Simulation summary

Within DFT-r2SCAN, F trapped at a vacancy of B in NbB2 in P6/mmm (F next to 1 B) (remark: the real crystal is probably full of vacancies, unlike this ideal one; rough, from a coarse k-mesh) is found to have a V_rel of 7.6 Å3.

Within LAK on r2SCAN geometries, an O atom (bonded to 4 Zn; 3.22 Å from the defect) at interstitial H (charge -1; as a hydroxyl; nearest metals Zn at 2.4 Å, Zn at 2.5 Å, Zn at 2.7 Å, Zn at 2.8 Å and In at 2.8 Å) in amorphous In-Zn oxide (In:Zn = 1:5) (remark: such values missed their lab check; a learned potential made the glass; it may ionize in a larger cell; metals trap two of the electrons, and in HSE06 such forms are almost never as stable as charge +1; includes a lasting rearrangement of the glass) is found to have a ¹⁷O quadrupolar coupling constant C_Q of 2.59 MHz.

Within HSE06 on r2SCAN geometries, a Zn atom (bonded to 4 O; to 5 O without the defect; 2.75 Å from the defect) at an O vacancy with one H 4.1 Å away (charge -1; as H on metal; the missing O was bonded to 1 In and 3 Zn; the metals nearest to the vacant site are In at 1.4 Å, Zn at 1.8 Å, Zn at 2.1 Å, Zn at 2.7 Å and Zn at 3.3 Å) in amorphous In-Zn oxide (In:Zn = 1:3) (remark: such values missed their lab check; a learned potential made the glass; it may ionize in a larger cell; metals trap two of the electrons, and in HSE06 such forms are almost never as stable as charge +1; the sign means little, as η is near 1) is found to have a C_Q (e²qQ/h) of ⁶⁷Zn of -21.6 MHz.

AlEt3 adsorbed on amorphous HfO2 with 6.7 F per nm² (coverage 0.84 per nm², intact) was studied in ωB97M-V//r2SCAN+rVV10 (remark: not checked against measurements; one small patch, and a learned potential made the glass; counts from the monomer, though the vapour can be largely dimers; the surface is metastable, as it has a lower form), where its adsorption energy, defined as E(adsorbate/surface) − E(surface) − E(free adsorbate) equals -2.02 eV.

Within PBEsol ΔSCF on r2SCAN+rVV10 geometries, a Cl atom (in ClF, which has no bond to the surface; bonded to F) of reacted ClF3 (split into ClF (with no bond to the surface) and 2 × F (on Ge)) on Ge(100)-(2×1):H,OH with one of each on every dimer and all OH along the same edge of the row (0.78 nm⁻² coverage) (remark: other products may be lower; less sure, as electrons probably drifted into a level that the hole pulls down; a charge-transfer final state, so the main line may lie higher) is found to have a Cl 2p3/2 binding energy (referenced to the vacuum level of the adsorbate-free surface, calibrated to one measured line) of 204.11 eV.

Within HSE06 (relaxed in HSE06), chlorine incorporated in place of oxygen in an amorphous Ga-Zn-O network (Ga-to-Zn ratio of 1 to 5) (on a fourfold-coordinated O site with Zn neighbors at 1.90, 1.95, 1.99 and 2.06 Å in the defect-free host) (remark: a learned potential made the glass; not checked against measurements; one site in one model) is found to have a Fermi level, counted upwards from the conduction band minimum, at which the ion takes two electrons and parts into a neutral O vacancy and a distant ion (charge +1) of 0.32 eV.

Within harmonic transition-state theory on rev-vdW-DF2, the MoSi2(110) surface step CH3CH2CH(a) → CH3CH2C(a) + H(a) (tetragonal phase, Mo/Si-terminated) (remark: this method missed its lab check on barriers) is found to have a base-10 logarithm of the forward reaction rate constant in s⁻¹ at 200 °C of 12.3, a base-10 logarithm of the forward reaction rate constant in s⁻¹ at 300 °C of 12.5, a base-10 logarithm of the forward reaction rate constant in s⁻¹ at 400 °C of 12.7 and a log10 k_b (s⁻¹ per site, unit coverages) at 300 °C of 7.4.

Within harmonic transition-state theory on RPBE//rev-vdW-DF2, CHCHCCCH(ads) → C2H2(ads) + CHCC(ads) on mixed-terminated (Co/Si) CoSi2(110) is found to have a log10 k_b (s⁻¹ per site, unit coverages) at 300 °C of 1.4.

an unsupported 6-cation-layer ZrO2 (-111) slab cleaved from the monoclinic P21/c phase (clean film with 1 Mg on the Zr sublattice and 1 O vacancy per cell (A = 44 Å²), Mg in the center layers) was studied in r2SCAN+rVV10 (remark: not checked against measurements), where its average bond-vector distortion on doping, cation layer 1 from the surface, two-face average equals 0.06 Å, its average bond-vector distortion on doping, cation layer 2 from the surface, two-face average equals 0.09 Å and its average bond-vector distortion on doping, cation layer 3 from the surface, two-face average equals 0.24 Å.

A Pt(i) center in bromellite (beryllium oxide) was studied in G0W0 from r2SCAN + r2SCAN relaxation energies (remark: a lower state may be missing; spin-orbit coupling matters here, and is left out; less sure for a partly filled d or f shell; the host's gap may be too narrow; not converged with the cell's size; not checked against measurements), where its E(0/+) - E_VBM equals 4.27 eV and its E(2-/0) - E_VBM equals 7.65 eV.

The loosely packed step along the [1-100] direction on the (0001) facet of titanium (Ti) in P63/mmc (unreconstructed monolayer-high steps modeled by a (11-29) vicinal slab with 6.5 Å terraces, mean value for the two steps that alternate) was studied in LDA on rescaled PBEsol geometries (remark: such dipoles came out smaller than the few measured ones), where its step-induced dipole moment μ per edge repeat (μ > 0 lowers the work function) equals 0.668 D.

Within DFT-HSE06, a Pd(i) center in ordered Ga0.125Al0.875N in Cm (ordered phase of the alloy) (remark: a lower state may be missing; less sure for a partly filled d or f shell; the host's gap may be too narrow; this method missed its lab check) is found to have an E(+/2+) - E_VBM of 1.35 eV and an E_CBM - E(+/2+) of 3.88 eV.

Within HSE06 on r2SCAN geometries, Sb_As at the perfect screw dislocation in gallium arsenide (GaAs) in F-43m (Burgers vector 1/2⟨110⟩, line along ⟨110⟩, core structure: glide set, reconstructed with a double period, one defect per 16.0 Å of line) (remark: the same calculation in r2SCAN missed its lab check in Si) is found to have a dislocation binding energy for a Fermi level 0.17 eV above the valence band maximum, positive if attractive of 0.35 eV and a dislocation binding energy for a Fermi level 1.16 eV above the valence band maximum, positive if attractive of 0.40 eV.

Within r2SCAN ΔSCF on HSE06 geometries, a Si atom (bonded to 3 O at 1.61 to 1.62 Å and 1 Si at 2.33 Å; 1.2 Å from the defect's centre; 5.7 Å into the amorphous SiO2 from the interface) at an O vacancy (charge 0; 5.8 Å into the amorphous SiO2 from the interface) in a stack of amorphous SiO2 with an orthorhombic Hf0.5Zr0.5O2(100) overlayer (remark: atoms' shifts narrowly missed their lab check; one small model of the interface; the alloy is an ordered stand-in; the frozen core made Si's shifts 12% too large in test molecules) is found to have a Si 2p BE shift vs. the same atom without the defect of -0.72 eV.

Within ωB97M-V//r2SCAN+rVV10 with a CCSD(T) cluster correction, the etch step (*N)SiF3 + HF(g) + HF(g) → *NH + HF(g) + SiF4(g) (HF breaking the last Si-N back bond, with a second HF as the proton's relay; once the site has reacted with 2 HF; the site also has a dative bond) on NH2/NH-terminated β-Si3N4(0001) (6.0 and 6.0 nm⁻², respectively) (1.50 nm² slab cell) (remark: not checked against measurements; the reference surface relaxed to a lower form) is found to have a reaction energy from the separated reactants to the separated products of -0.72 eV, a final-state energy before desorption, relative to the separated reactants of -1.92 eV and a total desorption energy of both volatile products of 1.20 eV.

The (Fe(Ga)–Mg(Ga)) defect complex in β-gallium(III) oxide (minimum-energy configuration at every charge state) was studied in DFT-HSE06 (remark: the supercell may bias an open shell's anisotropy; not checked against measurements), where its Fermi level above E_V at which the stable charge state changes between +1 and 0, for a hydrostatic volume change of -1.5% equals 0.689 eV, its Fermi level above E_V at which the stable charge state changes between +1 and 0, for a hydrostatic volume change of +1.5% equals 0.597 eV, its Fermi level above E_V at which the stable charge state changes between +1 and 0, with -2% biaxial strain in the (001) plane equals 0.752 eV, its Fermi level above E_V at which the stable charge state changes between +1 and 0, with +2% biaxial strain in the (001) plane equals 0.438 eV, its thermodynamic transition level ε(+1/0) relative to the valence band maximum, uniaxial stress along [100] giving -1% strain equals 0.697 eV and its thermodynamic transition level ε(+1/0) relative to the valence band maximum, uniaxial stress along [100] giving +1% strain equals 0.583 eV.